DFT results

Formula  Case  Functional  Remark  Result
amorphous HfO2 with 6.7 OH/nm²  reaction O-H* + HfCp(NMe2)3 → O-Hf(C5H5)(NMe2)2* + HNMe2 (HfCp(NMe2)3 = (cyclopentadienyl)tris(dimethylamido)hafnium) at a full inhibitor layer of hexanethiol (bound by HexSH + OH* → C6H13S* + H2O; 4.2 per nm²), less one molecule per cell,, supercell area 1.19 nm², p_gas = 10 Pa  transition-state theory on HSE06-D3(BJ)//r2SCAN+rVV10  not checked against measurements; a surface atom is drawn up, over an unknown barrier; an unconfirmed saddle; one patch of a glass that a learned potential made; with estimated vibrations  base-10 logarithm of the unimolecular rate constant from the adsorbed state in s⁻¹ at 250 °C -9.0
amorphous SiO2 with 4.1 OH/nm²  reaction O-[C4H12NSi]* + MoO2Cl2 → O-MoOCl2(O[C4H12NSi])* at a full inhibitor layer of bis(dimethylamino)dimethylsilane (bound by SiMe2(NMe2)2 + H* → SiC4H12N* + C2H7N; 2.1 per nm²), less one molecule per cell,, supercell area 1.45 nm², p_gas = 10 Pa  transition-state theory on optB88-vdW//r2SCAN+rVV10  not checked against measurements; from a constrained structure, not a true saddle; one patch of a glass that a learned potential made; the reference layer relaxed to a lower form; the slab has a lower form; with estimated vibrations  base-10 logarithm of the unimolecular rate constant from the adsorbed state in s⁻¹ at 400 °C 1.2
amorphous Al2O3 with 7.2 OH per nm²  reaction O-H* + Mo(NMe2)4 → O-Mo(NMe2)3* + HNMe2 (Mo(NMe2)4 = tetrakis(dimethylamido)molybdenum) at a full inhibitor layer of aniline (bound by aniline + OH* → C6H6N* + H2O; 4.5 per nm²), less one molecule per cell,, 1.11 nm² cell, gas at 10 Pa  transition-state theory on optB88-vdW//r2SCAN+rVV10  not checked against measurements; from a constrained structure, not a true saddle; one patch of a glass that a learned potential made; the slab has a lower form; with estimated vibrations  base-10 logarithm of the unimolecular rate constant from the adsorbed state in s⁻¹ at 250 °C -40.4
amorphous Si3N4, surface groups: 4.3 NH2/nm² + 4.3 NH/nm²  reaction [C4H10N]H* + Ru(EtCp)2 → [C4H10N]Ru(EtCp)* + EtCpH (Ru(EtCp)2 = bis(ethylcyclopentadienyl)ruthenium) at a full inhibitor layer of butylamine (bound by BuNH2 → C4H11N*; 1.7 per nm²), supercell area 1.16 nm², p_gas = 10 Pa  transition-state theory on rev-vdW-DF2//r2SCAN+rVV10  not checked against measurements; a spectator ligand has slipped on or left its metal; an unconfirmed saddle; its edge-sharing tetrahedra may be unusually reactive; one patch of a glass that a learned potential made; other bonds change too; the slab has a lower form; with estimated vibrations  base-10 logarithm of the unimolecular rate constant from the adsorbed state in s⁻¹ at 250 °C -18.0
clean W(110)  reaction Hf(NMe2)4 → Hf(NMe2)3* + NMe2* (Hf(NMe2)4 = tetrakis(dimethylamido)hafnium) at a full inhibitor layer of acetic acid (bound by AcOH → C2H3O2* + ½ H2; 7.4 per nm²), less one molecule per cell,, supercell area 1.48 nm², p_gas = 10 Pa  transition-state theory on rev-vdW-DF2//r2SCAN+rVV10  not checked against measurements; from a constrained structure, not a true saddle; the inhibitors move aside, over an unknown barrier; with estimated vibrations  base-10 logarithm of the unimolecular rate constant from the adsorbed state in s⁻¹ at 250 °C -30.8
clean Ru(0001)  reaction RuCpEt(CO)2 → C9H9O2Ru* + H* (by C-H scission; RuCpEt(CO)2 = dicarbonyl(cyclopentadienyl)(ethyl)ruthenium) at a full inhibitor layer of (dimethylamino)trimethylsilane (bound by SiMe3(NMe2) → SiC5H14N* + ½ H2; 1.9 per nm²), supercell area 1.57 nm², p_gas = 10 Pa  transition-state theory on rev-vdW-DF2//r2SCAN+rVV10  not checked against measurements; an unconfirmed saddle; the inhibitors move aside, over an unknown barrier; with estimated vibrations  base-10 logarithm of the unimolecular rate constant from the adsorbed state in s⁻¹ at 250 °C 3.3